DFT results

| crystal | symmetry | case | functional | remark | result |
|---|---|---|---|---|---|
| PdCrO4 | I41md | Mo substituting for Cr, 1 in 4 | HSE06 | - | substitution energy E_sub -1.22 eV |
| BaPt2GeBi | P21/m | (100) surface, 4.8 Å film | r2SCAN | - | surface energy 0.58 J/m^2 |
| cubic Nb6RhAu | Pm-3 | - | PBEsol+DMFT | - | largest local d moment surviving at long times in the paramagnet 0.126 μ_B; max. instantaneous d moment 1.745 μ_B |
| Po | R-3m | (10-10) surface, 8.2 Å film | HSE06 | doubtful: it includes the strain energy of another functional's geometry | surface energy 0.16 J/m^2 |
| hexagonal TiRuP | P-62m | - | MACE-MPA-0 (machine-learned potential) | - | formation energy from the elements -1.03 eV atom⁻¹ |
| VCr2Mn3 | P4/mmm | W substituting for Cr, 1 in 8 | LDA | - | average DOS within approximately ±0.4 eV of the Fermi level 1.384 states/eV per atom |
| Hf3Ni7 | P-1 | - | r2SCAN | - | lattice parameter a 6.457 Å; length of lattice vector b 6.528 Å; cell length c 7.549 Å |
| orthorhombic Sc3SeS2 | Immm | (0 0 1) surface plane, 16.7 Å slab | HSE06 | - | average DOS within approximately ±0.2 eV of the Fermi level 0.499 states/eV per atom |